DFT results

When electron ionization of gaseous MgH with loss of a neutral hydrogen atom to leave Mg⁺ + 2e⁻ is calculated with ωB97M-V//ωB97X-D3(BJ) (remark: not checked against measurements), the thermochemical threshold energy at 0 K is 8.85 eV.
When the gas-phase dissociative ionization e⁻ + AlMe2F → AlMe2⁺ + F + 2 e⁻ is calculated with B2GP-PLYP-D3(BJ)//ωB97X-D3(BJ) (remark: not checked against measurements), the thermochemical threshold energy at 0 K is 12.99 eV.
When the gas-phase dissociative electron attachment e⁻ + PCl2(OtBu) → PCl(OtBu) + Cl⁻ is calculated with PBE0-D3(BJ)//ωB97X-D3(BJ) (remark: not checked against measurements), the thermochemical threshold energy at 0 K is -0.09 eV.
We ran CCSD(T)//ωB97X-D3(BJ) on the formation of the YBr2⁺/NH2⁻ ion pair in electron collisions with free YBr2(NH2) molecules (remark: not checked against measurements) and found that its thermochemical threshold energy at 0 K is 10.26 eV.
We ran PBE0-D3(BJ)//ωB97X-D3(BJ) on the gas-phase dissociative electron attachment e⁻ + AlH2(SMe) → AlH(SMe)⁻ + H (remark: not checked against measurements) and found that its thermochemical threshold energy at 0 K is 1.92 eV.
We ran ωB97M-V//ωB97X-D3(BJ) on the gas-phase ion-pair formation e⁻ + tBu-dad → (CH3)3CNCHCHNC(CH2)(CH3)2⁺ (rearranged) + H⁻ + e⁻ (parent molecule: 1,4-di-tert-butyl-1,4-diazabutadiene) (remark: not checked against measurements) and found that its thermochemical threshold energy at 0 K is 8.05 eV.
When the electron-induced heterolytic cleavage GeCl3(NCO) → GeCl2(NCO)⁺ + Cl⁻ in the gas phase is calculated with PBE0-D3(BJ)//ωB97X-D3(BJ) (remark: not checked against measurements), the thermochemical threshold energy at 0 K is 8.64 eV.
We ran PBE0-D3(BJ)//ωB97X-D3(BJ) on gas-phase NH3⁺ formation via e⁻ + HfF4(NH3) → HfF4 + NH3⁺ + 2e⁻ (remark: not checked against measurements) and found that its thermochemical threshold energy at 0 K is 11.00 eV.
We ran CCSD(T)//ωB97X-D3(BJ) on the electron-induced heterolytic cleavage Al(SiH3)Cl → Al(SiH3)⁺ + Cl⁻ in the gas phase (remark: not checked against measurements) and found that its thermochemical threshold energy at 0 K is 7.66 eV.
We ran CCSD(T)//ωB97X-D3(BJ) on the gas-phase dissociative ionization e⁻ + AsH2(OMe) → AsH(OMe) + H⁺ + 2 e⁻ (remark: not checked against measurements) and found that its thermochemical threshold energy at 0 K is 16.58 eV.
We ran CCSD(T)//ωB97X-D3(BJ) on CCl2⁻ formation by electron attachment to gas-phase CFCl2 with loss of a neutral fluorine atom (remark: not checked against measurements) and found that its thermochemical threshold energy at 0 K is 2.51 eV.
When the electron-induced heterolytic cleavage NbO(NH2)3 → Nb(NH2)3⁺ + O⁻ in the gas phase is calculated with CCSD(T)//ωB97X-D3(BJ) (remark: not checked against measurements; some of this molecule's thresholds have a large triples correction; a structure keeps a stray imaginary mode), the thermochemical threshold energy at 0 K is 12.43 eV.
We ran ωB97M-V//ωB97X-D3(BJ) on the electron-induced heterolytic cleavage WCl2Br → WClBr⁺ + Cl⁻ in the gas phase (remark: not checked against measurements) and found that its thermochemical threshold energy at 0 K is 8.85 eV.
We ran PBE0-D3(BJ)//ωB97X-D3(BJ) on the gas-phase dissociative electron attachment e⁻ + HfMeCl3 → HfCl3 + CH3⁻ (remark: not checked against measurements) and found that its thermochemical threshold energy at 0 K is 3.39 eV.
We ran B2GP-PLYP-D3(BJ)//ωB97X-D3(BJ) on the gas-phase dissociative electron attachment e⁻ + Y(OMe)3 → Y(OMe)2 + OCH3⁻ (remark: not checked against measurements) and found that its thermochemical threshold energy at 0 K is 3.22 eV.
We ran r2SCAN-D4//ωB97X-D3(BJ) on the gas-phase dissociative ionization e⁻ + InH2(NMe2) → InH(NMe2) + H⁺ + 2 e⁻ (remark: not checked against measurements) and found that its thermochemical threshold energy at 0 K is 16.54 eV.
We ran CCSD(T)//ωB97X-D3(BJ) on dissociative ionisation of gas-phase B2Br4 by electron impact, giving BBr2⁺, neutral BBr2 and 2 outgoing electrons (parent molecule: diboron tetrabromide) (remark: not checked against measurements) and found that its thermochemical threshold energy at 0 K is 11.44 eV.
When the gas-phase dissociative ionization e⁻ + MgH(OMe) → Mg(OMe) + H⁺ + 2 e⁻ is calculated with ωB97M-V//ωB97X-D3(BJ) (remark: not checked against measurements), the thermochemical threshold energy at 0 K is 16.54 eV.
We ran PBE0-D3(BJ)//ωB97X-D3(BJ) on the gas-phase dissociative ionization e⁻ + SiMe(OMe) → Si(OMe) + CH3⁺ + 2 e⁻ (remark: not checked against measurements) and found that its thermochemical threshold energy at 0 K is 13.05 eV.
We ran ωB97M-V//ωB97X-D3(BJ) on the gas-phase dissociative ionization e⁻ + SiF2(OEt) → SiF2⁺ + OEt + 2 e⁻ (remark: not checked against measurements; a structure keeps a stray imaginary mode) and found that its thermochemical threshold energy at 0 K is 13.39 eV.
When CI2⁻ formation by electron attachment to gas-phase CHI2 with loss of a neutral hydrogen atom is calculated with B2GP-PLYP-D3(BJ)//ωB97X-D3(BJ) (remark: not checked against measurements), the thermochemical threshold energy at 0 K is 1.65 eV.
When the gas-phase dissociative ionization e⁻ + MeNHNH2 → CH3NNH2 + H⁺ + 2 e⁻ (parent molecule: methylhydrazine) is calculated with PBE0-D3(BJ)//ωB97X-D3(BJ), the thermochemical threshold energy at 0 K is 16.77 eV.
When dissociative electron capture by WCl yielding W⁻ + Cl in the gas phase is calculated with CCSD(T)//ωB97X-D3(BJ) (remark: not checked against measurements), the thermochemical threshold energy at 0 K is 3.04 eV.
When the gas-phase dissociative electron attachment e⁻ + Rh(CO)(CNMe) → Rh(CO) + CNMe⁻ (as loosely held pieces) (CNMe: methyl isocyanide) is calculated with CCSD(T)//ωB97X-D3(BJ) (remark: not checked against measurements), the thermochemical threshold energy at 0 K is 2.01 eV.